First-principles data

hexagonal Y-Co-Ni compound YCo3Ni2 (space group P6/mmm, #191), double counting: fixed, kelvin: 600; r²SCAN+DMFT at 600 K with a fixed double counting, paramagnetic; DMFT gap in the paramagnetic phase: 0.0 eV
U2Tc (space group Cmmm), no spin; r²SCAN+rVV10; mass density: 17.50 g/cm³; cohesive energy per atom: 6.15 eV/atom; total DOS at the Fermi energy: 1.748 per eV per atom
orthorhombic zirconium cobalt germanide (ZrCoGe) (space group Pnma, #62); r²SCAN; theoretical E_g: 0.00 eV
hexagonal Gd-Pd-Cd compound GdPdCd (space group P-62m, #189), (11-21) slab; r²SCAN; γ_surf: 1.03 J m⁻²
triclinic hafnium zirconium technetium oxide (Hf14ZrTcO32) (space group P1, #1); r²SCAN (remark: the magnetic order is undecided); highest magnetic moment on any atom: 1.67 Bohr magnetons; magnetization: 0.06 T; lowest energy among non-FM spin configurations, referenced to FM: 0.0 meV per magnetic atom
beta-zinc tetraborate; r²SCAN; electron band mass: 0.70 m_0
orthorhombic KMnPO4·H2O (space group Pmn2_1, #31), (130) slab; r²SCAN+U; γ_surf: 0.46 J m⁻²
cubic Ca4NaB3N6 (space group Im-3m, #229), start: r²SCAN; GW (G0W0 from r²SCAN); theoretical E_g: 3.98 eV
monoclinic lanthanum gallium vanadium oxide (La24Ga7VO48) (space group Cm, #8); r²SCANh; volume: 15.8 Å³/atom
rhombohedral Sr24V15O64As (space group R3m, #160); r²SCAN; formation energy: -3.09 eV/atom
orthorhombic La-In-Sn compound La2In3Sn3 (space group Pmmm, #47), (112) slab; r²SCAN; r2SCAN molecular adsorption energy of CO2: -0.32 eV
orthorhombic zirconium titanium oxide (Zr2TiO6) (space group Pbcn, #60); r²SCAN+rVV10; volume: 10.8 Å³/atom
rhombohedral W2Ag3Na3O6F6 (space group R-3, #148), (2-1-13) slab; r²SCAN+rVV10 (remark: perhaps lowered by a distortion); γ_surf: 0.74 J m⁻²
triclinic Al4In4Cu8Te15S (space group P1, #1), temperature: 300; PET-OMAD, anharmonic (SCPH), on a structure that the potential relaxed and DFT didn't; minimum static SCPH frequency in the supercell at 300 K with a machine-learning interatomic potential: 27 cm⁻¹; static ω of the softest cell-doubling phonon (T = 300 K, SCPH, ML potential): 27 cm⁻¹; static frequency of the lowest Γ-point optical phonon, if polar, at 300 K from SCPH with a machine-learned potential: 38 cm⁻¹; σ^A (300 K, SCPH, MLIP, incl. zero-point motion): 0.28; vibrational free energy at 300 K from SCPH with a machine-learned potential: -44.1 meV/atom; temperature above which the structure is dynamically stable by SCPH with a machine-learning interatomic potential: 0.0 K
monoclinic Al2Si2O7 (space group C2/c, #15), interstitial S atom; r²SCAN, against HSE06's band edges; donor ionization energy ΔE_D from the conduction band edge: 4.55 eV; defect acceptor level above the valence band edge: 4.38 eV; deepest defect level measured from the nearest band edge: 2.81 eV
monoclinic lithium erbium oxide (LiErO2) (space group P2_1/c, #14); r²SCAN (remark: 4f levels left out); theoretical E_g: 4.87 eV